DFT results

When a neutral titanium-on-gallium antisite defect in GaNi2Ti2 (P4/mbm) (30 atoms per supercell) is calculated with AM05, the density of states within about 0.4 eV of the Fermi energy is 0.825 states/eV per atom. We ran SevenNet-l3i5+D3(BJ) (machine-learned potential) on AuAgCs2Cl5F (Fmm2) and found that its ΔEf is -1.3 eV per atom. When substitutional rhodium on the zirconium site in monoclinic zirconia (P21/c) (1 in every 8 substituted) is calculated with PBEsol, the total spin magnetic moment of the cell is 1 μB and the largest local spin magnetic moment μ_spin is 0.501 μB. We ran PBEsol on a neutral platinum vacancy (11-fold site) in Sn2Zn3Pt2 (P63/mmc) (42 atoms per supercell) and found that its density of states within about 0.4 eV of the Fermi energy is 0.282 states/eV per atom. When IrNi3Mo2Hg2 (I4mm) is calculated with PBEsol, the density of states within about 0.4 eV of the Fermi energy is 0.682 states/eV per atom, the polycrystalline shear modulus in the Voigt-Reuss-Hill approximation is 72.80 GPa, the isotropic Young's modulus in the Voigt–Reuss–Hill (VRH) scheme is 194.5 GPa, the maximum zone-centre phonon frequency ω_max of the modelled cell is 248.6 cm^-1, the mixing energy relative to HgMoIr2 and HgMoNi2 in the P4/mmm structure is 2.860 meV/atom and the Poisson's ratio νH in the Hill approximation is 0.336. When Au substituting for Pd (12-fold site) in Pd5InGe (P4/mmm) (1 in 20) is calculated with PBEsol, the energy of substitution is 0.1 eV. When a neutral titanium-on-strontium antisite defect in RuTiSr2O6 (Fm-3m) (relative to the pure elements, supercell of 40 atoms) is calculated with r²SCAN+D3(BJ)-ATM (remark: doubtful: it includes the strain energy of another functional's geometry), the defect formation enthalpy ΔHf is 1.6 eV. When AlLa2Mg (Fm-3m) is calculated with r2SCAN, the density of states within about 0.2 eV of the Fermi energy is 0.762 states/eV per atom and the ⟨vF⟩ is 2.655 10⁵ m/s. We ran PBEsol+DMFT on a (11-20)-oriented VTaHfC2 surface (R3m) (4.7-Å-thick slab) and found that its max. long-lived d moment (PM state) is 0.145 μB and its largest unscreened (instantaneous) d-shell local moment is 1.769 μB. We ran LDA on the (001) surface of Zr2NiCu (P21/m) (11.9 Å film) and found that its vacuum work function is 3.4 eV. When a neutral calcium-on-iridium antisite defect in Ir2Nb2Ca (I4/mmm) (25 atoms per supercell) is calculated with PBEsol, the density of states within about 0.4 eV of the Fermi energy is 0.678 states/eV per atom. We ran HSEsol on a (100)-oriented Rh2YB2C surface (I4/mmm) (7.5-Å-thick slab) and found that its calculated energy band gap is 0.0 eV. When a (11-20)-oriented ScLuO2 surface (R-3m) (8.6-Å-thick slab) is calculated with PBEsol, the surface energy γ is 1.2 J/m^2. We ran PBEsol on a neutral zinc vacancy (8-fold site) in SnZn3Pt4Ca2 (P-4m2) (30 atoms per supercell) and found that its density of states within about 0.4 eV of the Fermi energy is 0.356 states/eV per atom. We ran vdW-DF2 on a neutral indium vacancy (site 2 of 4) in In3Se2S2 (R3m) (relative to the pure elements, supercell of 28 atoms) (remark: doubtful: it includes the strain energy of another functional's geometry) and found that its defect formation enthalpy ΔHf is -0.4 eV. We ran SCAN+rVV10 on a neutral Br vacancy in Rb2MgCl2Br2 (I4/mmm) (35-atom cell) and found that its total spin magnetic moment of the cell is 1 μB and its largest local spin magnetic moment μ_spin is 0.069 μB. When the (100) surface of TiBi2 (Fddd) (5.7 Å film) is calculated with HSE06, the density of states within about 0.2 eV of the Fermi energy is 0.374 states/eV per atom. We ran MACE-MPA-0 (machine-learned potential) on a (100)-oriented RhEuSi3 surface (I4mm) (4.2-Å-thick slab) and found that its surface energy γ is 1.0 J/m^2. We ran HSE12s+SOC on the (110) surface of WMoGe2Si2 (P4/mmm) (9.2 Å film) and found that its vacuum work function is 4.3 eV. We ran GAM on A15 PtMo3 (Pm-3n) and found that its Poisson's ratio νH in the Hill approximation is 0.299, its longitudinal acoustic velocity (polycrystalline average) is 5.662 km s⁻¹, its transverse wave speed cT in a polycrystalline solid is 3.031 km s⁻¹ and its Debye temperature (elastic) is 403.0 K. When NbTi2Te6 (C2/m) is calculated with HSE06 (remark: doubtful: it includes the strain energy of another functional's geometry), the ΔEf is -0.7 eV per atom. We ran r2SCAN on a (010)-oriented CoHfAs surface (Pnma) (9.4-Å-thick slab) and found that its avg. NN distance rNN is 2.443 Å, its slab thickness between the outermost nuclei is 8.055 Å and its minimum distance between any two atoms is 2.233 Å. We ran r²SCAN+rVV10 on a neutral strontium vacancy (site 2 of 2) in Fe2NbSr3O9 (P-3m1) (45 atoms per supercell) and found that its density of states within about 0.4 eV of the Fermi energy is 0.097 states/eV per atom, its spin polarization near the Fermi level is 32.14 %, its total spin magnetic moment of the cell is 24.99 μB and its largest local spin magnetic moment μ_spin is 3.638 μB. We ran SOGGA on substitutional scandium on the niobium site (next to 2 Al, 6 Mo and 6 Nb) in AlMo5Nb6 (C2/m) (1 in every 12 substituted) and found that its density of states within about 0.4 eV of the Fermi energy is 0.700 states/eV per atom. When a (001)-oriented Hf2Y2N3 surface (C2/m) (5.5-Å-thick slab) is calculated with EV93, the vacuum work function is 3.3 eV. We ran BEEF-vdW on Pt3PdZr2Mg2 (Imm2) and found that its calculated energy band gap is 0.0 eV. We ran r2SCAN on a (100)-oriented Ni8Nb surface (I4/mmm) (3.7-Å-thick slab) and found that its density of states within about 0.2 eV of the Fermi energy is 1.030 states/eV per atom, its spin polarization near the Fermi level is -58.92 % and its largest local spin magnetic moment μ_spin is 0.815 μB. When Pd3Mo2 (I4/mmm) is calculated with LDA (remark: doubtful: it includes the strain energy of another functional's geometry), the ΔEf is -0.1 eV per atom. When a (110)-oriented Au4TiMg surface (P4/mmm) (9.6-Å-thick slab) is calculated with PBEsol, the calculated energy band gap is 0.0 eV. We ran r²SCAN+SOC on a (11-20)-oriented ZrHfCN surface (P3m1) (4.8-Å-thick slab) (remark: doubtful: it includes the strain energy of another functional's geometry) and found that its surface energy γ is 3.0 J/m^2. We ran PBEsol on KIBr (C2/m) and found that its crystallographic density Dx is 3.020 g/cc, its avg. NN distance rNN is 3.028 Å, its cell length a is 9.090 Å, its b-axis lattice constant is 5.071 Å, its lattice parameter c is 12.44 Å and its avg. NN distance (Br) is 2.707 Å. When substitutional silver on the calcium site in CaSr3F8 (I4/mmm) (1 in every 4 substituted) is calculated with N12, the total spin magnetic moment of the cell is 1.004 μB and the largest local spin magnetic moment μ_spin is 0.511 μB.